First-principles data

At the DFT-PBEsol level, NiAg (P4/mmm, no. 123) (remark: doubtful) shows a mean density of states in a window of roughly ±0.4 eV centred on EF of 1.137 states/eV per atom and a spin polarisation near the Fermi level of -38.10 %. At the DFT-PBE level, the (010) facet of hafnium zirconate (HfZrO4) (Cmmm, no. 65) (d_slab = 6.9 Å) shows an E_vac − E_VBM of 7.43 eV. According to PET-MAD-S 1.6 (machine-learned potential), WMoS3O (Amm2) has a θD^el of 450.5 K. According to DFT-PBEsol, the (100) surface of GeSc2Se2Te2 (Imm2) (11.2 Å film) has an E_vac − E_VBM of 4.61 eV. At the DFT-PBEsol level, a (001)-oriented slab of PtNi2 (~12 Å thick ({110} of the parent cubic lattice)) shows an a-axis lattice constant of 2.632 angstrom, a b-axis lattice constant of 3.562 angstrom, a mean nearest-neighbor separation of 2.501 angstrom and a separation of the outermost nuclei along the surface normal of 10.05 angstrom. At the DFT-r2SCAN level, Cd substituting for Al in MgScAlO4 (R3m, no. 160) (substitution level 1/4) shows a net spin magnetic moment per cell of 1 μB and a largest atomic spin magnetic moment of 0.267 μB. At the r²SCAN+D3(BJ) level, Br substituting for Te in hafnium silicon telluride (HfSiTe) (P4/nmm, no. 129) (substitution level 1/8) shows an a-axis lattice constant of 3.624 angstrom, a unit cell dimension c of 9.969 angstrom, a doped-site bond distance d_avg, averaged over the 4 nearest neighbours of 2.869 angstrom and a ΔV_atom/V_atom of -0.079 %. At the DFT (LDA) level, the (110) surface of half-Heusler ZrNiSn (F-43m) (6.4 Å film) shows a specific surface energy of 2.24 J/m². At the optB88-vdW level, a sheet of Bi2Te3 (R-3m) (1 layer) shows an electron affinity of 4.53 eV. When Bi2Te3 (R-3m) is measured, the electron affinity is 5.2 eV. According to DFT-r2SCAN, InAl2N3 (P3m1, no. 156) has an enthalpy of formation of -0.99 eV atom⁻¹. According to DFT-PBE, t-hafnium dioxide has a calculated VBM–CBM gap of 4.75 eV. When HfO2 (monoclinic, P21/c) is measured, the band gap is 5.7 eV. At the DFT-PBE level, the (001) facet of lithium indate (LiInO2) (I4_1/amd, no. 141) (d_slab = 4.6 Å) shows an electron affinity of 4.52 eV. At the DFT-PBEsol level, the (11-20) surface of 1T-NiTe2 (P-3m1) (9.6 Å film) shows a specific surface energy of 0.72 J/m². According to DFT-PBE, anticotunnite disodium sulfide has a calculated lowest direct band-gap energy E_dir of 2.266 eV. At the DFT (LDA) level, a 2D slab of sodium hexachloroniobate(V) (NaNbCl6) (P2_1/c, no. 14) (2-layer stack) shows an E_vac − E_VBM of 7.77 eV. At the r²SCAN+rVV10 level, Pt substituting for Ni in ThNi2 (Fd-3m, no. 227) (substitution level 1/16) shows a substitution energy E_sub of -1.31 eV.